r2SCAN+rVV10//rev-vdW-DF2 predicts that an adlayer of iPr-amd on Al/Cu-terminated η2-CuAl(001) (axes b < c < a) (1.48 nm² cell, iPr-amd: N,N'-diisopropylacetamidinate) (remark: not checked against measurements) has a ΔE_f per adsorbate at θ = 0.7 nm⁻² (ref. CH4(g), NH3(g), H2(g)) of 5.31 eV, a ΔE_f per adsorbate at θ = 1.4 nm⁻² (ref. CH4(g), NH3(g), H2(g)) of 5.29 eV and a ΔE_f per adsorbate at θ = 2.0 nm⁻² (ref. CH4(g), NH3(g), H2(g)) of 5.87 eV.
RPBE//rev-vdW-DF2 gives P/Rh(100) adlayer system with atomic P (A = 1.16 nm²) an E_form per adsorbate (mean, 10.3 nm⁻², reference states PH3(g), H2(g)) of -1.54 eV and an E_form per adsorbate (mean, 13.8 nm⁻², reference states PH3(g), H2(g)) of -1.01 eV.